Hg2GeO4 (Fddd) was studied in r²SCAN+rVV10, where its formation energy per atom equals -1.05 eV/atom.
Within r2SCAN, Pd$_3$Sb$_2$Se$_2$ (P-3m1, trigonal) is found to have a formation energy per atom of -0.36 eV/atom.
Within r2SCAN, GdCuO$_2$ (R-3m, rhombohedral) is found to have a formation energy per atom of -2.50 eV/atom.
Within r2SCAN, orthorhombic perovskite NdGaO$_3$ is found to have a formation energy per atom of -2.93 eV/atom.
TlHfTe2 (P3m1) was studied in r2SCAN, where its formation energy per atom equals -0.68 eV/atom.
AuCd-type MoPt was studied in PBE, where its formation energy per atom equals -0.33 eV/atom.
Within r²SCAN+rVV10, half-Heusler MgPtSb (F-43m) is found to have a formation energy per atom of -0.76 eV/atom.
ZrNiSi (Pnma, orthorhombic) was studied in r2SCAN, where its formation energy per atom equals -0.94 eV/atom.
La$_2$Al$_{12}$H (Amm2, orthorhombic) (no spin) was studied in r2SCAN, where its formation energy per atom equals -0.20 eV/atom.
Within r²SCAN+rVV10, delta-MoN (P63mc) is found to have a formation energy per atom of -0.59 eV/atom. When MoN (phase not stated) is measured, the formation enthalpy is -17 kcal/mol.
Within HSE06, Cs2LaGaS4 (C2) is found to have a formation energy per atom of -1.46 eV/atom.
Within r2SCAN, pyrochlore Bi$_2$Pt$_2$O$_7$ is found to have a formation energy per atom of -0.98 eV/atom.